{"compound": "Cu diffusion along the coherent interface of Al(111) with Ti-terminated TiN(111)", "system": "matched at 1:1 surface cells, rotated by 0°, TiN strained by -5.6% and -5.6%", "method": "DFT (PBEsol)", "remark": "the same calculation in r2SCAN missed its lab check; an idealized interface", "segregation energy from its most stable site in bulk Al (negative if bound) [eV]": 0.02}
{"compound": "titanium diffusion along the Σ5 (210)[001] symmetric tilt grain boundary in fcc aluminum", "method": "DFT (PBEsol)", "remark": "the same calculation in r2SCAN missed its lab check", "segregation energy from its most stable site in bulk Al (negative if bound) [eV]": -0.12}